PBEsol predicts that Pd3Cu2Ge (space group Cmmm) has a theoretical energy gap of 0.0 eV.